With HSE06@PBE, we obtain for trigonal Cd5MgTe6 [P3m1] a calculated lowest direct band-gap energy E_dir of 1.697 eV.
Calculations on hexagonal Hf3C2 [P6_3/mmc] (under 3 GPa) with r2SCAN meta-GGA yield a lattice parameter a of 3.248 angstrom, a cell parameter along the c axis of 16.18 angstrom, a volumetric mass density of 12.56 g cm⁻³, an average distance from each atom to its closest neighbor of 2.227 angstrom, a minimum first-shell coordination distance d_min of Hf of 2.202 angstrom and a maximum first-shell bond length around hafnium of 2.329 angstrom.
Calculations on monoclinic SnGe3Se3Te [Pm] (uniaxial strain ε = -0.75% along [010]) with rev-vdW-DF2 (remark: doubtful) yield an electron effective mass m* of 0.24 m_e.
Calculations on La2Ag4MgTl [P4/mmm] with GGA-PBE yield a formation energy from the elements of -0.28 eV/atom.
Calculations on orthorhombic TiSnPb2O6 [Pmm2] (+0.8% isotropic strain within the (001) plane) with DFT-LDA yield an electron effective mass m* of 0.74 m_e.
With AM05, we obtain for AuCu3-type Bi3La a mean atomic volume of 31.0 Å3/atom.
With r2SCAN meta-GGA, we obtain for tetragonal InAu [P4/mmm] a formation energy from the elements of -0.15 eV/atom. As measured, InAu (phase not stated) has a formation enthalpy of -10.8 kcal/mol (298.15 K).
Calculations on orthorhombic Ni2OSCl2 [Pmm2] with rev-vdW-DF2 yield a formation energy from the elements of -0.61 eV/atom.